Compound, Case, Functional, Remark, Relative energy E_rel (bulk P42/mnm rutile = 0) [meV per cation]
"substrate-free TiO2 film (tetragonal rutile, P42/mnm) with (001) orientation and 16 layers of cations", zero adsorbate coverage, r2SCAN on r2SCAN+rVV10 geometries, not checked against measurements; these methods wrongly put other TiO2 phases below rutile, 241.5